According to r²SCAN, tetragonal La2IrRhP2O2 (P-4m2) has a mean density of states in a window of roughly ±0.4 eV centred on EF of 0.425 states/eV per atom.
At the OFR2 level, a neutral W vacancy (site 3 of 3) in TaW3Se7Te (P3m1) (48-atom cell) shows a mean density of states in a window of roughly ±0.4 eV centred on EF of 0.446 states/eV per atom.
According to PBEsol, neutral N_i in tetragonal Pd6AgBi (P4/mmm) (calculated in a cell of 32 atoms) (remark: doubtful: the average over energy may be far from the value at the Fermi level itself, and can even change the other way) has a mean density of states in a window of roughly ±0.4 eV centred on EF of 0.671 states/eV per atom.
According to MVS, La substituting for Y in YAlGe (I4/mmm) (1 in 10) has a mean density of states in a window of roughly ±0.4 eV centred on EF of 0.337 states/eV per atom.